Computed values

1. interstitial oxygen at an asymmetric 86° grain boundary in hexagonal close-packed ruthenium, boundary planes (8 -9 1 5)/(4 -3 -1 -15), number 3 of 143 candidate sites, most stable first, ranked by a machine-learned force field, solute areal density 0.97 nm⁻²: PBEsol + Landauer transport (remark: the same calculation in r2SCAN missed its lab check on pure metals' clean boundaries) specific resistance added to the clean boundary's 0.017 fΩ m², specific resistance 0.832 fΩ m², mean electron reflection probability (incident from the (8 -9 1 5) grain) 54.7 %, mean electron reflection probability (incident from the (4 -3 -1 -15) grain) 60.5 %, Landauer conductance per area 0.6920 ×10¹⁵ S/m²
2. fcc-Cu bicrystal with interstitial O at the asymmetric Σ27 (1 -4 1)/(-11 -4 5) interface, 35.4° misorientation, number 2 of 91 candidate sites, most stable first, ranked by a machine-learned force field, solute areal density 1.23 nm⁻²: LAK + Landauer transport (remark: the same calculation in r2SCAN missed its lab check on pure metals' clean boundaries) specific resistance added to the clean boundary's 0.13 fΩ m², specific resistance 0.301 fΩ m², mean electron reflection probability 25.4 %, Landauer conductance per area 0.8425 ×10¹⁵ S/m²